Calculated properties

Formula  Symmetry  Method  Remark  Result
trigonal In2TeO6  P321, #150  r2SCAN with HSE06 band edges  -  p-type Fermi-level pinning energy relative to the valence band maximum 1.51 eV; n-type doping limit below the CBM -1.38 eV
NaInSnS4  I-4  r2SCAN+rVV10 with HSE06 band edges  -  p-type Fermi-level pinning energy relative to the valence band maximum 1.45 eV
trigonal SrSnTeO6  P312, #149  r2SCAN with HSE06 band edges  only lower bounds  p-type Fermi-level pinning energy relative to the valence band maximum 1.77 eV; n-type doping limit below the CBM -0.04 eV
tetragonal ordered SrSe0.75S0.25  P4/mmm, #123  r2SCAN+rVV10 with HSE06 band edges  -  p-type Fermi-level pinning energy relative to the valence band maximum -0.48 eV; n-type doping limit below the CBM -1.41 eV
tetragonal CdAs2  I4122, #98  r2SCAN+rVV10 with HSE06 band edges  -  p-type Fermi-level pinning energy relative to the valence band maximum 0.12 eV; n-type doping limit below the CBM -0.42 eV
4H-SnS2  -  r2SCAN+rVV10 with HSE06 band edges  -  p-type Fermi-level pinning energy relative to the valence band maximum 0.85 eV; n-type doping limit below the CBM -0.99 eV
CdTe  -  r2SCAN+rVV10 with HSE06 band edges  -  p-type Fermi-level pinning energy relative to the valence band maximum -0.25 eV; n-type doping limit below the CBM -0.28 eV
cubic BiIrSe  P213, #198  r2SCAN with HSE06 band edges  -  p-type Fermi-level pinning energy relative to the valence band maximum -0.35 eV; n-type doping limit below the CBM -0.23 eV
tetragonal BeZnSi2P4  I-4, #82  r2SCAN with HSE06 band edges  -  p-type Fermi-level pinning energy relative to the valence band maximum 0.09 eV; n-type doping limit below the CBM -0.12 eV
InS  Pnnm  r2SCAN with HSE06 band edges  -  p-type Fermi-level pinning energy relative to the valence band maximum 0.36 eV; n-type doping limit below the CBM -0.22 eV
Hg2ZnTe3  Cc  r2SCAN+rVV10 with HSE06 band edges  -  p-type Fermi-level pinning energy relative to the valence band maximum -0.44 eV; n-type doping limit below the CBM -0.20 eV
hexagonal Ga(IO3)3  P63, #173  r2SCAN with HSE06 band edges  -  p-type Fermi-level pinning energy relative to the valence band maximum 1.70 eV; n-type doping limit below the CBM 1.29 eV
Mg2PN3  Cmc21  r2SCAN with HSE06 band edges  -  p-type Fermi-level pinning energy relative to the valence band maximum -0.10 eV; n-type doping limit below the CBM 1.24 eV
cubic Li3AlN2  Ia-3, #206  r2SCAN with HSE06 band edges  -  p-type Fermi-level pinning energy relative to the valence band maximum 0.74 eV; n-type doping limit below the CBM 0.64 eV
YSeF  P21/m  r2SCAN with HSE06 band edges  -  p-type Fermi-level pinning energy relative to the valence band maximum 1.52 eV; n-type doping limit below the CBM -0.25 eV
BaSc2Te4  Pnma  r2SCAN+rVV10 with HSE06 band edges  -  p-type Fermi-level pinning energy relative to the valence band maximum -0.74 eV; n-type doping limit below the CBM -0.58 eV
monoclinic CaB5O8(OH)·H2O  P21/c, #14  r2SCAN+rVV10 with HSE06 band edges  only lower bounds  p-type Fermi-level pinning energy relative to the valence band maximum 1.99 eV
orthorhombic MgGaF5  C2221, #20  r2SCAN with HSE06 band edges  only lower bounds  p-type Fermi-level pinning energy relative to the valence band maximum 1.16 eV; n-type doping limit below the CBM 1.61 eV
tetragonal CsLiHgTe2  I-4m2, #119  r2SCAN+rVV10 with HSE06 band edges  -  p-type Fermi-level pinning energy relative to the valence band maximum -0.11 eV; n-type doping limit below the CBM 0.27 eV
Ca2SiS4  Pnma  r2SCAN with HSE06 band edges  only lower bounds  p-type Fermi-level pinning energy relative to the valence band maximum 0.18 eV; n-type doping limit below the CBM 0.98 eV
orthorhombic Dy2OS2  Pnma, #62  r2SCAN with HSE06 band edges  -  p-type Fermi-level pinning energy relative to the valence band maximum 0.42 eV; n-type doping limit below the CBM -0.44 eV
tetragonal ordered Cd0.25Zn0.75Se  P-4m2, #115  r2SCAN+rVV10 with HSE06 band edges  -  p-type Fermi-level pinning energy relative to the valence band maximum -0.42 eV; n-type doping limit below the CBM -0.19 eV
La3AlO6  Cmc21  r2SCAN with HSE06 band edges  -  p-type Fermi-level pinning energy relative to the valence band maximum 1.05 eV
monoclinic C16H8F4N2S2  P21/c, #14  r2SCAN+rVV10 with HSE06 band edges  -  p-type Fermi-level pinning energy relative to the valence band maximum 1.20 eV; n-type doping limit below the CBM 1.18 eV